DFT results

Within LAK, the lithium magnesium chloride Li<sub>2</sub>MgCl<sub>4</sub> (space group Cmmm, orthorhombic) is found to have an electron band mass of 0.41 m0. the Pd-Au-Cd compound Pd<sub>6</sub>Au<sub>5</sub>Cd (space group P2/m, monoclinic) was studied in TM (remark: doubtful: the average over energy may be far from the value at the Fermi level itself, and can even change the other way), where its density of states N(E) averaged over approximately E<sub>F</sub> ± 0.4 eV equals 0.688 states/eV per atom. the ruthenium titanium oxide RuTi<sub>2</sub>O<sub>6</sub> (space group P312, trigonal) was studied in SevenNet-l3i5 (machine-learned potential), where its C44 equals 81.78 GPa, its Poisson's ratio from the Hill-averaged bulk and shear moduli equals 0.355, its longitudinal wave velocity of the polycrystalline aggregate equals 7.704 km/s, its polycrystalline transverse sound velocity equals 3.650 km/s and its θ<sub>D</sub>^el equals 558.0 K. Within r2SCAN+D3(BJ), ordered TiS<sub>0.8</sub>Se<sub>1.2</sub> (space group C2/m, monoclinic) is found to have a cell volume per atom of 20.7 Å^3/atom. Within SevenNet-0 (machine-learned potential), the V-W-Ru compound V<sub>6</sub>WRu (space group P4/mmm, tetragonal) is found to have a cell volume per atom of 13.8 Å^3/atom. the barium indium gallium oxide Ba<sub>2</sub>InGaO<sub>5</sub> (space group Cm, monoclinic) (+0.5% (001) biaxial strain) was studied in SG4, where its cell volume per atom equals 15.9 Å^3/atom. Within r2SCAN-L, Y<sub>2</sub>Ga<sub>2</sub>Ge<sub>2</sub>N (space group I4/mmm, tetragonal) (at p = 7.5 GPa) is found to have a density of states N(E) averaged over approximately E<sub>F</sub> ± 0.2 eV of 0.358 states/eV per atom. the Ti-Pt-Al compound TiPt<sub>3</sub>Al<sub>5</sub> (space group Imm2, orthorhombic) was studied in LAK, where its density of states N(E) averaged over approximately E<sub>F</sub> ± 0.2 eV equals 0.535 states/eV per atom. Within PBEsol, Li<sub>2</sub>HgGeS<sub>3</sub>Se (space group P1, triclinic) (P1 configuration, 50% heteroatomic pairs) (remark: doubtful) is found to have a directionally averaged hole effective mass (harmonic mean) of 0.510 m0. Sr2HfSnO6 (space group C2/m) (at 10 GPa) was studied in vdW-DF2, where its cell volume per atom equals 13.5 Å^3/atom. ordered K<sub>0.5</sub>Rb<sub>0.5</sub>SeO<sub>4</sub>F (space group P1, triclinic) was studied in PET-MAD-S 1.6 (machine-learned potential), where its cell volume per atom equals 16.1 Å^3/atom. the W-Ir-Ni compound WIrNi<sub>4</sub> (space group F-43m, cubic) (-1.5% (001) biaxial strain) was studied in HSE06, where its calculated band-gap energy equals 0.00 eV. ilmenite-type ZnGeO3 (space group R-3) (+1.5% shear strain between [0001] and [1-100]) was studied in HSE06, where its calculated direct gap E<sub>g</sub>,dir equals 4.598 eV, its strain energy per atom equals 0.258 meV per atom and its shear stress component equals 0.456 GPa. Within HSE06, the gold silicide AuSi<sub>4</sub> (space group Ccce, orthorhombic) (remark: doubtful: the k-mesh, or the interpolation on it, may be too coarse) is found to have a density of states N(E) averaged over approximately E<sub>F</sub> ± 0.2 eV of 0.313 states/eV per atom. Within r2SCAN, the Co-Pt-Pd compound Co<sub>3</sub>PtPd (space group R3m, rhombohedral) (non-spin-polarized) is found to have a density of states N(E) averaged over approximately E<sub>F</sub> ± 0.4 eV of 2.094 states/eV per atom. Within r2SCAN, the Ag-Pb-Bi compound Ag<sub>4</sub>PbBi (space group F-43m, cubic) is found to have a density of states N(E) averaged over approximately E<sub>F</sub> ± 0.2 eV of 0.368 states/eV per atom. the Ru-Rh-Ni compound Ru<sub>7</sub>Rh<sub>2</sub>Ni (space group P3m1, trigonal) (-1.5% (0001) biaxial strain) was studied in r2SCAN, where its strain perpendicular to the (0001) plane equals 0.931 %. Within HSE06, Cu<sub>2</sub>CdGeTe<sub>4</sub> (space group I-4, tetragonal) (keeping the Cu<sub>2</sub>ZnGeTe<sub>4</sub> lattice) is found to have a calculated direct gap E<sub>g</sub>,dir of 0.693 eV. Sn<sub>7</sub>Ge<sub>6</sub>Si (space group R3m, rhombohedral) was studied in PBEsol, where its cell volume per atom equals 28.4 Å^3/atom. pyrite-type SiN<sub>2</sub> (-1.2% uniaxial deformation along [001]) was studied in r2SCAN, where its electron band mass equals 0.65 m0. omega-phase Ti (shear strain of +2.4% between the [11-20] and [1-100] directions) was studied in HSE06, where its density of states N(E) averaged over approximately E<sub>F</sub> ± 0.2 eV equals 0.473 states/eV per atom, its average Fermi velocity equals 2.279 10⁵ m/s, its strain energy per atom equals 2.102 meV per atom and its shear stress component equals 1.706 GPa. Ba<sub>3</sub>Sb<sub>2</sub>P (space group P-62m, hexagonal) was studied in TM, where its calculated band-gap energy equals 0.34 eV. the bismuth ruthenium iron oxide Bi<sub>3</sub>RuFe<sub>2</sub>O<sub>9</sub> (space group P-3m1, trigonal) was studied in PBEsol (remark: doubtful), where its E<sub>f</sub> equals -1.03 eV/atom. Within LDA+SOC, Kr (space group Fm-3m, cubic) (at p = 6 GPa) is found to have a calculated direct gap E<sub>g</sub>,dir of 6.841 eV. Experimentally, Kr (solid, Fm-3m) at ambient pressure has a band gap of 11.7 eV (20 K, optical absorption). AlSbSe2Te (space group P3m1) was studied in r2SCAN+D3(BJ), where its bulk elastic modulus equals 38 GPa. Within HISS, the Ni-Cu compound Ni<sub>2</sub>Cu<sub>3</sub> (space group Immm, orthorhombic) (remark: doubtful: the cell isn't fully relaxed) is found to have a cell volume per atom of 12.1 Å^3/atom. the Ti-Cr-Mo-Ni compound Ti<sub>4</sub>CrMoNi<sub>2</sub> (space group P4/mmm, tetragonal) was studied in r2SCAN (remark: doubtful: the cells may be in different spin or electronic states, so their differences needn't come from the stated change), where its bulk elastic modulus equals 172 GPa. the lanthanum nickel selenide La<sub>2</sub>NiSe<sub>4</sub> (space group Fmmm, orthorhombic) was studied in LDA, where its magnetic moment equals 0.00 μB per atom. YLuSi<sub>2</sub>O<sub>7</sub> (space group C2, monoclinic) was studied in r2SCAN, where its calculated direct gap E<sub>g</sub>,dir equals 5.358 eV. the Pu-Ga compound PuGa (space group Cmmm, orthorhombic) was studied in PBEsol, where its E<sub>f</sub> equals -0.51 eV/atom. Within r2SCAN+SOC, CoNi3Al4 (space group P4/mmm) is found to have a calculated band-gap energy of 0.00 eV. the lead zinc sulfide PbZn<sub>4</sub>S<sub>5</sub> (space group I-4m2, tetragonal) was studied in r2SCAN, where its E<sub>f</sub> equals -0.82 eV/atom.